Computed values

Within SCAN, LiP3O8 (C2/m, monoclinic) (remark: doubtful: it includes the strain energy of another functional's geometry) is found to have a formation energy of -2.29 eV per atom.
Within r²SCAN, Cu6Ga2BiSb (copper gallium bismuth antimonide) (P-6m2, hexagonal) is found to have a formation energy of 0.23 eV per atom.
Within SevenNet-l3i5 (machine-learned potential), Ce2LiCuO2S2 (P21/m) is found to have a formation energy of -2.16 eV per atom.
ZrTiSe4 (zirconium titanium selenide) (P2/m, monoclinic) was studied in rev-vdW-DF2, where its formation energy equals -1.24 eV per atom.
Within r²SCAN, Cd2OSe (P4/nmm, tetragonal) is found to have a formation energy of -0.89 eV per atom.
intermetallic Pt10SnPb (Pmmm, orthorhombic) was studied in PBEsol, where its formation energy equals -0.12 eV per atom.
Sr3Mg2Cu2As4 (P-3m1) was studied in r²SCAN+rVV10, where its formation energy equals -1.04 eV per atom.
ScBiS2 (scandium bismuth sulfide) (C2/c, monoclinic) was studied in r²SCAN, where its formation energy equals -1.45 eV per atom.
NaCrTe2 (sodium chromium telluride) (R-3m, rhombohedral) was studied in PBEsol, where its formation energy equals -0.27 eV per atom.
PSO (I4/mmm, tetragonal) was studied in SevenNet-0 (machine-learned potential), where its formation energy equals -0.06 eV per atom.
TaCuAl (Imma) was studied in LDA (remark: doubtful: it includes the strain energy of another functional's geometry), where its formation energy equals -0.27 eV per atom.
Within LDA, intermetallic CuPt (Pmma, orthorhombic) (remark: doubtful: it includes the strain energy of another functional's geometry) is found to have a formation energy of -0.09 eV per atom.
SnGe4Te5 (C2/m, monoclinic) was studied in r²SCAN, where its formation energy equals -0.05 eV per atom.
Within PBEsol, intermetallic Ag12In3Bi (Im-3m, cubic) is found to have a formation energy of -0.02 eV per atom.
Within SevenNet-0 (machine-learned potential), FeNi5Pt (Imm2) is found to have a formation energy of -0.01 eV per atom.
Within r²SCAN, CrWMo2C2N2 (P-3m1) is found to have a formation energy of -0.27 eV per atom.
Within MACE-MPA-0 (machine-learned potential), Ba2GeO2S2 (P2_1/m, monoclinic) is found to have a formation energy of -2.01 eV per atom.
Lu6AsS4 (Cmcm, orthorhombic) was studied in r²SCAN, where its formation energy equals -1.82 eV per atom.
BeHg3SeTe3 (Amm2) was studied in HSE06, where its formation energy equals -0.31 eV per atom.
FeSbTe (P2_1/c, monoclinic) was studied in r²SCAN, where its formation energy equals 0.01 eV per atom.
Within SOGGA, MgBi2O6 (P42/mnm) is found to have a formation energy of -1.32 eV per atom.
HfZr4C4P (I4/mmm, tetragonal) was studied in N12, where its formation energy equals -0.87 eV per atom.
MoRh6Sn (P4/mmm) was studied in SevenNet-0 (machine-learned potential), where its formation energy equals -0.32 eV per atom.
Within r²SCAN+SOC, MgNb2Pt4Zn (R-3m) is found to have a formation energy of -0.56 eV per atom.